Crystal  Symmetry  System  Functional  Remark  Result
Sc3Ru2Ir  P-3m1  (10-10) surface, 11.7 Å film  MS-PBEl  doubtful: it includes the strain energy of another functional's geometry  γ_surf 2.26 J m-2
TiPtNiZn  I-4m2  (100) surface, 5.7 Å film  rMS-RPBEl  -  work function 4.19 eV
rock-salt InAs  Fm-3m, #225  P on the As site, 1 of 16 replaced  r2SCAN  -  DOS near EF (about ±0.4 eV) 0.524 states/eV per atom
gadolinium nickel phosphide (GdNiP)  P6₃/mmc, #194  Al on the Ni site, 1 of 12 replaced  PBEsol  -  unit cell dimension a 3.884 Å; cell length c 15.55 Å; doped-site bond distance d_avg, averaged over the 3 nearest neighbours 2.331 Å; change in cell volume per atom 1.205 %
Rh2NiAl3  P2/m  -  r2SCAN  -  b lattice parameter 2.906 Å; mass per unit volume 7.454 g/cm^3; mean nearest-neighbour distance 2.535 Å; mean nearest-neighbour (NN) distance of nickel for a coordination number of 8 2.540 Å
V5Rh4Pd  P4/mmm  -  optB88-vdW  -  DOS near EF (about ±0.4 eV) 1.071 states/eV per atom
Fe2Pt3  Fdd2  -  PET-OMat-S (machine-learned potential)  without LO-TO splitting  highest Γ-point phonon frequency 221 cm^-1
Ir₃CuAl₄ intermetallic  P4/mmm, #123  neutral missing Ir atom (site 2 of 2), 32-atom cell, chemical potentials of the pure elements  PET-OMAD-S (machine-learned potential)  -  energy of formation 1.60 eV
ZrCuSn intermetallic  P6₃mc, #186  (11-20) surface plane, thickness t = 4.4 Å  r2SCAN+D3(BJ)-ATM  -  DOS near EF (about ±0.2 eV) 0.750 states/eV per atom
TiNb₃Mo₄ intermetallic  Pmmm, #47  -  HSE06  -  DOS near EF (about ±0.4 eV) 0.790 states/eV per atom
WCl2Br2  Immm  neutral W-on-Br antisite (site 1 of 2), 30-atom cell  r2SCAN  -  total spin moment ms of the cell 1.019 μB; largest single-site spin moment (m_max) 1.000 μB
ThAgAsO  P4/nmm, #129  -  HSE06  -  theoretical energy gap 0.45 eV
MoCo₂Al intermetallic  P4/mmm, #123  (110) surface plane, thickness t = 3.8 Å  HSE06  -  DOS near EF (about ±0.2 eV) 0.577 states/eV per atom
TiAl₇ intermetallic  P2/m, #10  Ta on the Ti site, 1 of 4 replaced  SCAN+rVV10  doubtful: it includes the strain energy of another functional's geometry  substitution energy E_sub 0.43 eV
La2Fe3  P-3m1  (10-10) surface, 10.5 Å film  HISS  doubtful: it includes the strain energy of another functional's geometry  γ_surf 0.97 J m-2
Ru₂CoAl₃ intermetallic  P4/mmm, #123  neutral missing Ru atom, 24-atom supercell  MS0  -  DOS near EF (about ±0.4 eV) 0.527 states/eV per atom
MgB₂F₈  C2/m, #12  -  rVV10  without LO-TO splitting  highest Γ-point phonon frequency 1177 cm^-1
La2NiTiO6  P21/c  (010) surface, 5.5 Å film  r2SCAN+rVV10  -  largest single-site spin moment (m_max) 1.607 μB
EuCa₂Sn₄ intermetallic  Immm, #71  -  PBEsol  -  theoretical energy gap 0.00 eV
InGaSeTe  P6₃mc, #186  Cd on the In site, 1 of 8 replaced  r2SCAN+D3(BJ)  -  unit cell dimension a 4.063 Å; cell length c 16.73 Å; doped-site bond distance d_avg, averaged over the 4 nearest neighbours 2.635 Å; change in cell volume per atom -1.153 %
Cu₂ZnGa₂Se₃S₂  Cm, #8  -  rSCAN  -  strong-absorption edge at α = 10 × 10⁴ cm⁻¹ 2.209 eV; R(589 nm) 26.64 %; real refractive index (589 nm) 3.062; k at 589 nm 0.442; real refractive index (193 nm) 2.427; k at 193 nm 2.045
Gd₂NCl₃  Pbcn, #60  neutral missing Cl atom (4-fold site), 24-atom cell, chemical potentials of the pure elements  SevenNet-l3i5 (machine-learned potential)  -  energy of formation 3.12 eV
Be2SnSiP4  I-4  (100) surface, 10.5 Å film  r2SCAN  -  γ_surf 1.23 J m-2
Ga₃AlP₃Sb(11-20) surface  R3m, #160  thickness t = 6.0 Å  mBEEF  -  conduction band minimum below the vacuum level 4.95 eV